Calculations on amorphous SiCaOx (Si:Ca = 72:28) with r2SCAN+rVV10 (remark: a learned potential made the glass; this method failed its lab check; its conductivities tend to be low) yield an Allen-Feldman thermal conductivity at 300 K of 0.817 W/m·K and a D_th at 300 K of 0.430 mm²/s.